First-principles data

| Crystal | Symmetry | Functional | Result |
|---|---|---|---|
| Zn5CdS2Se4 | P1 | MACE-MPA-0 (machine-learned potential) | modulus of rigidity (Hill average) 24.92 GPa; E_Hill 65.22 GPa; VRH Poisson's ratio 0.309; speed of sound (longitudinal, polycrystalline) 4.318 km/s; transverse elastic wave velocity in the polycrystal 2.272 km/s; elastic Debye temperature θD 264.1 K |
| Y2RhGa3 | Cm | DFT-HSE06 | near-Fermi-level density of states (DOS, window half-width ≈ 0.2 eV) 0.473 states/eV per atom |
| monoclinic HgZn2AsI3 | Pm | DFT-PBEsol | lowest q = 0 optical phonon frequency ν_opt (minus sign if imaginary) 22.56 cm^-1 |
| tetragonal In6As5Sb | P-4m2 | DFT (LDA) | atomic volume 28.7 Å³/atom |